Simulation summary

When Sr2CeNpN4 (No. 10) is calculated with r2SCAN meta-GGA, the electrons per atom (filled shells, Np 5f) is 3.8, the band centre from the valence band top (filled shells, Np 5f) is -1.00 eV, the electrons per atom (filled shells, N 2p) is 4.2 and the band centre from the valence band top (filled shells, N 2p) is -2.45 eV.

When Ti4NbNi5Sn5 (No. 160) is calculated with r2SCAN meta-GGA, the electrons per atom (filled shells, Ti 3d) is 2.9, the band centre from the Fermi level (filled shells, Ti 3d) is -2.34 eV, the electrons per atom (filled shells, Nb 4d) is 4.3, the band centre from the Fermi level (filled shells, Nb 4d) is -3.07 eV, the electrons per atom (filled shells, Ni 3d) is 8.8 and the band centre from the Fermi level (filled shells, Ni 3d) is -3.00 eV.

When Cr(Se2O5)(HSeO3) (No. 62) is calculated with r²SCAN+U, the electrons per atom (filled shells, Cr 3d) is 4.0, the band centre from the valence band top (filled shells, Cr 3d) is -2.09 eV, the electrons per atom (filled shells, H 1s) is 0.3, the band centre from the valence band top (filled shells, H 1s) is -7.20 eV, the electrons per atom (filled shells, Se 4p) is 2.1 and the band centre from the valence band top (filled shells, Se 4p) is -5.41 eV.

When Pt8Zn2Ga (No. 12) is calculated with r2SCAN meta-GGA, the electrons per atom (filled shells, Pt 5d) is 9.1, the band centre from the Fermi level (filled shells, Pt 5d) is -3.39 eV, the electrons per atom (filled shells, Zn 3d) is 10, the band centre from the Fermi level (filled shells, Zn 3d) is -7.36 eV, the electrons per atom (filled shells, Ga 4s) is 1.2 and the band centre from the Fermi level (filled shells, Ga 4s) is -7.68 eV.

We ran r2SCAN meta-GGA on Na4AgPd3O8 (C2/m) and found that its electrons per atom (filled shells, Ag 4d) is 9.4, its band centre from the valence band top (filled shells, Ag 4d) is -3.86 eV, its electrons per atom (filled shells, Pd 4d) is 8.1, its band centre from the valence band top (filled shells, Pd 4d) is -3.43 eV, its electrons per atom (filled shells, O 2p) is 5.0 and its band centre from the valence band top (filled shells, O 2p) is -3.40 eV.

We ran r2SCAN meta-GGA on Ni3Au2Ga8 (No. 65) and found that its electrons per atom (filled shells, Ni 3d) is 8.9, its band centre from the Fermi level (filled shells, Ni 3d) is -2.39 eV, its electrons per atom (filled shells, Au 5d) is 9.5, its band centre from the Fermi level (filled shells, Au 5d) is -5.69 eV, its electrons per atom (filled shells, Ga 4s) is 1.1 and its band centre from the Fermi level (filled shells, Ga 4s) is -7.13 eV.

We ran r2SCAN meta-GGA on ScRhGa5 (No. 123) and found that its electrons per atom (filled shells, Ga 4p) is 2.0 and its band centre from the Fermi level (filled shells, Ga 4p) is -3.93 eV.

When SrPd4CuIn2 (No. 166) is calculated with r2SCAN meta-GGA, the electrons per atom (filled shells, Pd 4d) is 9.5, the band centre from the Fermi level (filled shells, Pd 4d) is -2.98 eV, the electrons per atom (filled shells, Cu 3d) is 9.8, the band centre from the Fermi level (filled shells, Cu 3d) is -2.36 eV, the electrons per atom (filled shells, In 5s) is 1.2 and the band centre from the Fermi level (filled shells, In 5s) is -6.05 eV.

We ran r2SCAN meta-GGA on Li8TcO6 (R-3) and found that its electrons per atom (filled shells, Tc 4d) is 4.8, its band centre from the valence band top (filled shells, Tc 4d) is -3.33 eV, its electrons per atom (filled shells, O 2p) is 5.3 and its band centre from the valence band top (filled shells, O 2p) is -3.30 eV.

When Tl3PaGe2Te6 (No. 12) is calculated with r²SCAN+rVV10, the electrons per atom (filled shells, Ge 4s) is 1.9, the band centre from the valence band top (filled shells, Ge 4s) is -6.96 eV, the electrons per atom (filled shells, Ge 4p) is 2.0, the electrons per atom (filled shells, Te 5s) is 1.7, the band centre from the valence band top (filled shells, Te 5s) is -10.80 eV and the electrons per atom (filled shells, Te 5p) is 4.2.

We ran r²SCAN+rVV10 on Fe(SCN)2 (No. 12) and found that its electrons per atom (filled shells, Fe 3d) is 6.3, its band centre from the valence band top (filled shells, Fe 3d) is -3.19 eV, its electrons per atom (filled shells, C 2p) is 2.1, its band centre from the valence band top (filled shells, C 2p) is -5.64 eV, its electrons per atom (filled shells, N 2p) is 3.7 and its band centre from the valence band top (filled shells, N 2p) is -5.37 eV.

When Ca6Sn2ON (Fm-3m) is calculated with r2SCAN meta-GGA, the electrons per atom (filled shells, N 2p) is 4.9 and the band centre from the Fermi level (filled shells, N 2p) is -1.54 eV.

When Pd2PbBi (No. 36) is calculated with r2SCAN meta-GGA, the electrons per atom (filled shells, Bi 6s) is 1.8, the band centre from the Fermi level (filled shells, Bi 6s) is -10.90 eV, the electrons per atom (filled shells, Bi 6p) is 3.0 and the band centre from the Fermi level (filled shells, Bi 6p) is -3.33 eV.

When Li3NpSn2S6 (C2/m) is calculated with r2SCAN meta-GGA, the electrons per atom (filled shells, Np 6d) is 2.4, the electrons per atom (filled shells, Np 5f) is 3.9, the band centre from the Fermi level (filled shells, Np 5f) is -1.46 eV, the electrons per atom (filled shells, Sn 5s) is 1.8, the band centre from the Fermi level (filled shells, Sn 5s) is -5.49 eV and the electrons per atom (filled shells, Sn 5p) is 1.7.

We ran r2SCAN meta-GGA on Mo3PtB3 (No. 63) and found that its electrons per atom (filled shells, Mo 4d) is 5.1, its band centre from the Fermi level (filled shells, Mo 4d) is -3.46 eV, its electrons per atom (filled shells, Pt 5d) is 8.7, its band centre from the Fermi level (filled shells, Pt 5d) is -5.14 eV, its electrons per atom (filled shells, B 2p) is 2.5 and its band centre from the Fermi level (filled shells, B 2p) is -5.34 eV.

We ran r²SCAN+rVV10 on orthorhombic ReF6 and found that its electrons per atom (filled shells, Re 5d) is 3.7, its band centre from the valence band top (filled shells, Re 5d) is -6.93 eV, its electrons per atom (filled shells, F 2p) is 5.4 and its band centre from the valence band top (filled shells, F 2p) is -5.31 eV.

We ran r2SCAN meta-GGA on La6Mg2FeCo (No. 160) and found that its electrons per atom (filled shells, Co 3d) is 7.9 and its band centre from the Fermi level (filled shells, Co 3d) is -2.09 eV.

We ran r²SCAN+U on SrFe4Am3O12 (Pm) and found that its electrons per atom (filled shells, Fe 3d) is 5.7, its band centre from the Fermi level (filled shells, Fe 3d) is -6.31 eV, its electrons per atom (filled shells, Am 6d) is 1.2, its band centre from the Fermi level (filled shells, Am 6d) is -4.19 eV, its electrons per atom (filled shells, Am 5f) is 6.1 and its band centre from the Fermi level (filled shells, Am 5f) is -1.08 eV.

When La2CeYN4 (No. 10) is calculated with r2SCAN meta-GGA, the electrons per atom (filled shells, Ce 4f) is 0.9, the band centre from the Fermi level (filled shells, Ce 4f) is -1.73 eV, the electrons per atom (filled shells, Y 4d) is 1.4, the band centre from the Fermi level (filled shells, Y 4d) is -2.62 eV, the electrons per atom (filled shells, N 2p) is 4.0 and the band centre from the Fermi level (filled shells, N 2p) is -2.63 eV.

When MnRhP (No. 62) is calculated with r2SCAN meta-GGA, the electrons per atom (filled shells, Mn 3d) is 5.6, the band centre from the Fermi level (filled shells, Mn 3d) is -3.06 eV, the electrons per atom (filled shells, Rh 4d) is 8.2, the band centre from the Fermi level (filled shells, Rh 4d) is -3.66 eV, the electrons per atom (filled shells, P 3p) is 3.7 and the band centre from the Fermi level (filled shells, P 3p) is -5.53 eV.

When K2Pa2USe6 (No. 12) is calculated with r²SCAN+rVV10, the electrons per atom (filled shells, U 5f) is 3.1, the band centre from the Fermi level (filled shells, U 5f) is -0.78 eV, the electrons per atom (filled shells, Se 4p) is 4.6 and the band centre from the Fermi level (filled shells, Se 4p) is -3.65 eV.

We ran r²SCAN+U on LiNpSn2Cl8 (No. 2) and found that its electrons per atom (filled shells, Cl 3p) is 5.5 and its band centre from the valence band top (filled shells, Cl 3p) is -3.10 eV.

We ran r²SCAN+rVV10 on Pd2RhTe6 (C2/m) and found that its electrons per atom (filled shells, Pd 4d) is 9.2, its band centre from the Fermi level (filled shells, Pd 4d) is -3.66 eV, its electrons per atom (filled shells, Rh 4d) is 8.3, its band centre from the Fermi level (filled shells, Rh 4d) is -3.19 eV, its electrons per atom (filled shells, Te 5s) is 1.9 and its band centre from the Fermi level (filled shells, Te 5s) is -11.93 eV.

When ZrPdIn (No. 189) is calculated with r2SCAN meta-GGA, the electrons per atom (filled shells, Zr 4d) is 2.9, the band centre from the Fermi level (filled shells, Zr 4d) is -2.29 eV, the electrons per atom (filled shells, Pd 4d) is 9.2, the band centre from the Fermi level (filled shells, Pd 4d) is -3.87 eV, the electrons per atom (filled shells, In 5s) is 1.1 and the band centre from the Fermi level (filled shells, In 5s) is -6.36 eV.

When CdSn4(PO4)6 (No. 148) is calculated with r2SCAN meta-GGA, the electrons per atom (filled shells, Cd 4d) is 10, the band centre from the valence band top (filled shells, Cd 4d) is -6.61 eV, the electrons per atom (filled shells, Sn 5s) is 0.6, the band centre from the valence band top (filled shells, Sn 5s) is -8.17 eV, the electrons per atom (filled shells, Sn 5p) is 0.9 and the band centre from the valence band top (filled shells, Sn 5p) is -5.56 eV.

When BaNbF6 (No. 12) is calculated with r2SCAN meta-GGA, the electrons per atom (filled shells, Ba 5p) is 6.0, the band centre from the valence band top (filled shells, Ba 5p) is -13.44 eV, the electrons per atom (filled shells, Nb 4d) is 2.5, the band centre from the valence band top (filled shells, Nb 4d) is -5.71 eV, the electrons per atom (filled shells, F 2p) is 5.6 and the band centre from the valence band top (filled shells, F 2p) is -6.52 eV.

We ran r2SCAN meta-GGA on La6Zr8F47 (C2) and found that its electrons per atom (filled shells, La 5d) is 0.9, its band centre from the Fermi level (filled shells, La 5d) is -8.60 eV, its electrons per atom (filled shells, La 4f) is 0.2, its band centre from the Fermi level (filled shells, La 4f) is -7.68 eV, its electrons per atom (filled shells, Zr 4d) is 1.6 and its band centre from the Fermi level (filled shells, Zr 4d) is -8.32 eV.

When K6SnF12 (No. 148) is calculated with r2SCAN meta-GGA, the electrons per atom (filled shells, K 3p) is 6.0, the band centre from the Fermi level (filled shells, K 3p) is -10.47 eV, the electrons per atom (filled shells, Sn 5s) is 0.5, the band centre from the Fermi level (filled shells, Sn 5s) is -6.92 eV, the electrons per atom (filled shells, Sn 5p) is 0.7 and the band centre from the Fermi level (filled shells, Sn 5p) is -4.68 eV.

When Pd4Cu3Sn (P4/mmm) is calculated with r2SCAN meta-GGA, the electrons per atom (filled shells, Sn 5p) is 2.7 and the band centre from the Fermi level (filled shells, Sn 5p) is -4.42 eV.

We ran r2SCAN meta-GGA on ScZrFe10 (Pmmm) and found that its electrons per atom (filled shells, Sc 3d) is 1.9, its band centre from the Fermi level (filled shells, Sc 3d) is -1.83 eV, its electrons per atom (filled shells, Zr 4d) is 3.1, its band centre from the Fermi level (filled shells, Zr 4d) is -2.30 eV, its electrons per atom (filled shells, Fe 3d) is 6.8 and its band centre from the Fermi level (filled shells, Fe 3d) is -2.33 eV.

When Rb2AuTaSe4 (No. 70) is calculated with r²SCAN+rVV10, the electrons per atom (filled shells, Rb 4p) is 6.0, the band centre from the valence band top (filled shells, Rb 4p) is -10.78 eV, the electrons per atom (filled shells, Au 5d) is 9.6, the band centre from the valence band top (filled shells, Au 5d) is -3.57 eV, the electrons per atom (filled shells, Ta 5d) is 3.8 and the electrons per atom (filled shells, Se 4p) is 4.7.

When Rb2GdGaSi4O12 (No. 15) is calculated with r2SCAN meta-GGA, the electrons per atom (filled shells, Ga 4s) is 0.5, the band centre from the valence band top (filled shells, Ga 4s) is -6.54 eV, the electrons per atom (filled shells, Ga 4p) is 0.8, the band centre from the valence band top (filled shells, Ga 4p) is -4.08 eV, the electrons per atom (filled shells, Si 3p) is 0.9 and the band centre from the valence band top (filled shells, Si 3p) is -4.37 eV.